First-principles data

formula & space group & case & method & remark & γ_surf [J/m²] \\
\hline
LuHOSe & P21/m & (010) surface, 5.8 Å film & DFT-r2SCAN & - & 0.77 \\
(110) AgAlLaY surface & F-43m & slab thickness = 10.4 Å & r2SCAN+rVV10 & doubtful: it includes the strain energy of another functional's geometry & 1.10 \\
Y2NiF8 & C2/m & (001) surface, 8.6 Å film & r2SCAN+rVV10 & - & 0.92 \\
(11-20) PdRh surface & P3m1 & slab thickness = 5.4 Å & DFT-HSE06 & doubtful: it includes the strain energy of another functional's geometry & 1.99 \\
(110) CNbTa3 surface & C2/m & slab thickness = 6.3 Å & DFT-PBEsol & - & 3.39 \\
(11-20) InNi2PdSb surface & P3m1 & slab thickness = 6.3 Å & DFT-HSE06 & doubtful: it includes the strain energy of another functional's geometry & 1.11 \\
(110) Ni4Ru surface & I4/m & slab thickness = 4.0 Å & PET-OMat-S (machine-learned potential) & - & 2.43 \\
(10-10) MgPb2Se3 surface & P-3m1 & slab thickness = 10.8 Å & optB86b-vdW & doubtful: it includes the strain energy of another functional's geometry & 0.65 \\
(110) GaInLa2 surface & Fm-3m & slab thickness = 10.8 Å & DFT-HSE06 & doubtful: it includes the strain energy of another functional's geometry & 0.86 \\
TiPt & Pnma & (001) surface, 8.2 Å film & PET-OMAD-S (machine-learned potential) & - & 2.09 \\
KCrS2 & P-3m1 & (10-10) surface, 9.3 Å film & MACE-MPA-0 (machine-learned potential) & - & 0.37 \\
(110) AlIrMgTi surface & F-43m & slab thickness = 17.5 Å & PET-OMAD-S (machine-learned potential) & - & 1.56 \\
HfTi2SiC4 & P3m1 & (11-20) surface, 5.0 Å film & r2SCAN+rVV10 & doubtful: it includes the strain energy of another functional's geometry & 2.24 \\
(10-11) AlFe3Ga surface & R-3m & slab thickness = 4.2 Å & DFT-PBEsol & - & 2.07 \\
(110) CsCl-type RhZn surface & - & slab thickness = 6.3 Å & r2SCAN+SOC & - & 1.91 \\
(010) CaMg2S3 surface & Immm & slab thickness = 10.8 Å & DFT (LDA) & doubtful: it includes the strain energy of another functional's geometry & 0.53 \\
(110) CuMgNiSc surface & F-43m & slab thickness = 4.4 Å & HSEsol & doubtful: it includes the strain energy of another functional's geometry & 1.31 \\
(110) NbW4 surface & C2/m & slab thickness = 4.2 Å & DFT-HSE06 & doubtful: it includes the strain energy of another functional's geometry & 3.70 \\
CoNiZn2 & Fm-3m & (110) surface, 4.0 Å film & BEEF-vdW & doubtful: it includes the strain energy of another functional's geometry & 1.36 \\
(110) CoRuScZr surface & P4mm & slab thickness = 6.7 Å & DFT-PBEsol & - & 2.19 \\
AgIBr2 & C2/m & (100) surface, 3.7 Å film & PBEsol+D3(BJ) & doubtful: it includes the strain energy of another functional's geometry & 0.24 \\
LaPd4Sn2 & P42/mnm & (001) surface, 8.5 Å film & rev-vdW-DF2 & doubtful: it includes the strain energy of another functional's geometry & 1.30 \\
(100) Al2As5Ga3 surface & I-4m2 & slab thickness = 8.0 Å & DFT-HSE06 & - & 0.72 \\
Lu2Cu2In & P4/mbm & (100) surface, 7.2 Å film & DFT-HSE06 & doubtful: it includes the strain energy of another functional's geometry & 1.36 \\
Rh3NiB2 & C2/m & (100) surface, 16.4 Å film & DFT-PBEsol & - & 2.50 \\
(110) GaNiPdSc surface & F-43m & slab thickness = 10.9 Å & DFT-PBEsol & - & 1.43 \\
Pb4SnSSe4 & C2/m & (100) surface, 12.3 Å film & PET-OMAD-S (machine-learned potential) & - & 0.43 \\
(010) K2PbSeTe surface & P2_1/m & slab thickness = 9.0 Å & DFT-HSE06 & - & 0.13 \\
(100) AlO3V surface & P2_1/m & slab thickness = 14.7 Å & r2SCAN+D3(BJ) & not the ground state & 1.85 \\
(110) AlRhRuTi surface & F-43m & slab thickness = 10.6 Å & WC & doubtful: it includes the strain energy of another functional's geometry & 2.61 \\
(110) AuGaZr surface & F-43m & slab thickness = 17.6 Å & MS0 & doubtful: it includes the strain energy of another functional's geometry & 1.93 \\
(010) AgAu3Sn2 surface & Cmcm & slab thickness = 7.6 Å & DFT-PBEsol & doubtful: the cells may differ in a second way, such as a distortion that only some of them made, so their differences needn't come from the stated change & 0.77 \\